Mg2HgZnTe4 [Pm]
functional: HSE06
lattice parameter along the a axis: 7.842 Å
b-axis length: 4.529 Å
c-axis length: 7.854 Å
mass density: 5.212 g cm⁻³
avg. NN distance r_NN: 2.736 Å
∠(a, c) of the conventional cell: 109.5 deg

InPd2Sr [Pmma]
functional: r2SCAN
lattice parameter along the a axis: 5.659 Å
b-axis length: 4.468 Å
c-axis length: 7.220 Å
mass density: 7.554 g cm⁻³
avg. NN distance r_NN: 2.802 Å
minimum first-shell distance around Pd: 2.682 Å